Simulation summary

## HfO2(-111) (monoclinic, fluorinated, F coverage 18.3 nm⁻²), surface Hf atom (bonded to 3 O and 4 F, and to Cl of the adsorbate; 2.1 Å below the adsorbate-free surface's top heavy atom) beside intact adsorbed AlMe2Cl, coverage 0.76 per nm²
PBEsol ΔSCF on r2SCAN+rVV10 geometries results
remark: its lab check passed, but had no case like this; the surface is metastable, as it has a lower form; a bond of the surface opens; less sure, as electrons probably drifted into a level that the hole pulls down; less sure for a transition metal in a compound
EB(Hf 4f7/2) − EB(substrate Hf 4f7/2): 0.99 eV